β-NaFeO2-type magnesium silicon nitride (under +2.4% shear between [001] and [010]) was studied in DFT-PBEsol, where its average nearest-neighbor distance equals 1.827 Å, its d_min(Mg–first shell) equals 2.068 Å and its longest Mg bond length in the first coordination shell equals 2.128 Å. GeHf2O6 in C2 ((100)-plane biaxial strain: +2.4%) was studied in SevenNet-l3i5 (machine-learned potential), where its volume per atom equals 22.3 Å³ per atom. Ga3Al3N4As2 in Amm2 was studied in DFT-PBE, where its volume per atom equals 15.4 Å³ per atom. HfSi5N8 in Pm was studied in HSE06@PBE, where its calculated minimum direct band gap equals 4.448 eV.